Simulation summary

When the reaction NHN* → NH* + N* on Rh(100) is calculated with harmonic transition-state theory on r2SCAN+rVV10//rev-vdW-DF2 (remark: the same calculation in rev-vdW-DF2 missed its lab check on barriers), the lg(k_fwd/s⁻¹) at 200 °C is 4.3, the lg(k_fwd/s⁻¹) at 300 °C is 5.9, the lg(k_fwd/s⁻¹) at 400 °C is 7.0 and the lg(k_rev/s⁻¹) at 300 °C, site-normalised, unit coverages is -4.4.

We ran harmonic transition-state theory on optB88-vdW//rev-vdW-DF2 on the reaction CH3OH* → CH3O* + H* on Ru(0001) precovered with 1.3 hfac per nm² (1.59 nm² cell, hfac: hexafluoroacetylacetonate) (remark: the same calculation in rev-vdW-DF2 missed its lab check on clean surfaces' barriers; the barrier may be too high, as the path starts above the reactants' lowest state) and found that its lg(k_fwd/s⁻¹) at 200 °C is 3.4, its lg(k_fwd/s⁻¹) at 300 °C is 5.3, its lg(k_fwd/s⁻¹) at 400 °C is 6.6 and its lg(k_rev/s⁻¹) at 300 °C, site-normalised, unit coverages is 0.5.